First-principles data

r²SCAN run on initially clean Cu(111) surface with Cl at a coverage of 1.5 × 10¹⁴ cm⁻², recoil ejection of CuCl from the surface, kick along the outward normal to the group CuCl as a whole with ligands that it shared with its neighbours, which has 9 Cu-Cu and 2 Cl-Cu bonds to the surface and whose Cu lies 1.84 Å below the highest atom, 0.66 nm² cell at 0 K finished: mean length of its Cu-Cu bonds to the surface (before the kick) = 2.54 Å, mean length of its Cl-Cu bonds to the surface (before the kick) = 2.37 Å, Cu-Cl bond length within the group (before the kick) = 2.38 Å, Q_Bader(group) before recoil = -0.42 e, Bader partial charge on the recoil copper atom before it is kicked = 0.13 e, average net atomic charge (Bader) per Cu atom bonded to it before the recoil is applied = 0.03 e